Calculated properties

AlB2-type BaGa2 (P6/mmm) was studied in GGA-PBEsol, where its C33 equals 69.44 GPa, its C44 equals 25.58 GPa, its Poisson's ratio (Voigt–Reuss–Hill average) equals 0.228, its polycrystalline longitudinal sound velocity equals 3.747 km s⁻¹, its polycrystalline transverse sound velocity equals 2.225 km s⁻¹ and its Debye temperature Θ_D from the average sound velocity equals 242.2 K.
Within GGA-PBEsol, FeIr2Ga3 (P4/mmm) is found to have a C33 of 359.3 GPa, a C44 of 99.95 GPa, a Poisson's ratio (Voigt–Reuss–Hill average) of 0.312, a polycrystalline longitudinal sound velocity of 5.133 km s⁻¹, a polycrystalline transverse sound velocity of 2.681 km s⁻¹ and a Debye temperature Θ_D from the average sound velocity of 379.8 K.
Within r2SCAN meta-GGA, Sc2AgCu2 (I4/mmm) is found to have a C33 of 125.8 GPa, a C44 of 47.66 GPa, a Poisson's ratio (Voigt–Reuss–Hill average) of 0.329, a polycrystalline longitudinal sound velocity of 4.864 km s⁻¹, a polycrystalline transverse sound velocity of 2.453 km s⁻¹ and a Debye temperature Θ_D from the average sound velocity of 319.1 K.
La2S2Te (P-3m1) was studied in GGA-PBEsol, where its C33 equals 77.49 GPa, its C44 equals 35.21 GPa, its Poisson's ratio (Voigt–Reuss–Hill average) equals 0.316, its polycrystalline longitudinal sound velocity equals 4.139 km s⁻¹, its polycrystalline transverse sound velocity equals 2.147 km s⁻¹ and its Debye temperature Θ_D from the average sound velocity equals 232.6 K.
Within GGA-PBEsol, IrPd5Si3 (I-4m2) is found to have a C33 of 318.6 GPa, a C44 of 52.58 GPa, a Poisson's ratio (Voigt–Reuss–Hill average) of 0.356, a polycrystalline longitudinal sound velocity of 5.297 km s⁻¹, a polycrystalline transverse sound velocity of 2.506 km s⁻¹ and a Debye temperature Θ_D from the average sound velocity of 340.9 K.
Within GGA-PBEsol, RbRhS2 (R-3m) is found to have a C33 of 93.23 GPa, a C44 of 37.94 GPa, a Poisson's ratio (Voigt–Reuss–Hill average) of 0.270, a polycrystalline longitudinal sound velocity of 4.925 km s⁻¹, a polycrystalline transverse sound velocity of 2.763 km s⁻¹ and a Debye temperature Θ_D from the average sound velocity of 335.1 K.
Within DFT-LDA, Ta2Co3NiSi4 (P-4m2) (remark: doubtful) is found to have a C33 of 391.1 GPa, a C44 of 103.7 GPa, a Poisson's ratio (Voigt–Reuss–Hill average) of 0.304, a polycrystalline longitudinal sound velocity of 6.299 km s⁻¹, a polycrystalline transverse sound velocity of 3.344 km s⁻¹ and a Debye temperature Θ_D from the average sound velocity of 483.9 K.
Within r2SCAN meta-GGA, CsRbZnFeH6 (P3m1) is found to have a C33 of 159.3 GPa, a C44 of 9.53 GPa, a Poisson's ratio (Voigt–Reuss–Hill average) of 0.258, a polycrystalline longitudinal sound velocity of 3.630 km s⁻¹, a polycrystalline transverse sound velocity of 2.073 km s⁻¹ and a Debye temperature Θ_D from the average sound velocity of 279.5 K.
Within GGA-PBEsol, MgCdZn4Te6 (P3m1) is found to have a C33 of 88.48 GPa, a C44 of 14.67 GPa, a Poisson's ratio (Voigt–Reuss–Hill average) of 0.322, a polycrystalline longitudinal sound velocity of 3.602 km s⁻¹, a polycrystalline transverse sound velocity of 1.844 km s⁻¹ and a Debye temperature Θ_D from the average sound velocity of 198.3 K.
Ti2RuNiBi2 (I-42d) (on the lattice of Zr2RuNiBi2) was studied in HSE06 hybrid DFT, where its C33 equals 153.4 GPa, its C44 equals 37.55 GPa, its Poisson's ratio (Voigt–Reuss–Hill average) equals 0.299, its polycrystalline longitudinal sound velocity equals 3.961 km s⁻¹, its polycrystalline transverse sound velocity equals 2.122 km s⁻¹ and its Debye temperature Θ_D from the average sound velocity equals 256.6 K.
Rb2CdPbTe4 (I-42m) (on the lattice of Rb2CdGeTe4) was studied in r2SCAN meta-GGA, where its C33 equals 47.33 GPa, its C44 equals 9.18 GPa, its Poisson's ratio (Voigt–Reuss–Hill average) equals 0.276, its polycrystalline longitudinal sound velocity equals 2.484 km s⁻¹, its polycrystalline transverse sound velocity equals 1.382 km s⁻¹ and its Debye temperature Θ_D from the average sound velocity equals 138.4 K.
La2Rh4GaAl3 (P-4m2) was studied in HSE06 hybrid DFT, where its C33 equals 177.8 GPa, its C44 equals 25.99 GPa, its Poisson's ratio (Voigt–Reuss–Hill average) equals 0.368, its polycrystalline longitudinal sound velocity equals 4.757 km s⁻¹, its polycrystalline transverse sound velocity equals 2.174 km s⁻¹ and its Debye temperature Θ_D from the average sound velocity equals 274.7 K.